Simulation summary

crystal; space group; method; formation energy per atom [eV per atom]
Ba3CeFe2O8; P-3m1; r2SCAN+U; -2.70
F6KTlW; P-31c; r2SCAN+U; -2.66
Cs4Ga2Se5; P-1; r2SCAN+rVV10; -1.26
Pd3SnSr3; Cmcm; DFT-r2SCAN; -0.69
Br4OsTb4; C2/c; r2SCAN+rVV10; -1.49
Al4Ga2Sr3; C2/m; DFT-r2SCAN; -0.35
Ga2PtZr5; I4/mcm; DFT-r2SCAN; -0.63
B4MnTi3; Pmmm; DFT-r2SCAN; -0.87
C6H12N6O9Pb; P-1; r2SCAN+rVV10; -0.49
Al3CoMg3Si2; P-62m; DFT-r2SCAN; -0.15
Gd2H4S; R-3m; DFT-r2SCAN; -1.15
Mg3Rh5; Cmmm; DFT-r2SCAN; -0.29
Ba2Ga7Al; P-4m2; DFT-r2SCAN; -0.49
Zn4GaAl5; C2/m; DFT-r2SCAN; 0.13
Au3Mg2Sc; P4/mmm; DFT-r2SCAN; -0.70
GeRh2SiSr; I4mm; DFT-r2SCAN; -0.92
Cl4RaSr; P4/mmm; r2SCAN+rVV10; -2.92
Ca2Ge4Pd3Sn; P-4m2; DFT-r2SCAN; -0.58
Nb2TaTi; P4/mmm; DFT-r2SCAN; 0.05
C28H24N2S2; P-1; r2SCAN+rVV10; 0.03
C13H8Br2INO; P-1; r2SCAN+rVV10; -0.01
NaBa3Tc2O9; P-3m1; DFT-r2SCAN; -2.39
AgAlV; P4/nmm; DFT-r2SCAN; -0.17
CuPt4Zn3; I4/mmm; DFT-r2SCAN; -0.53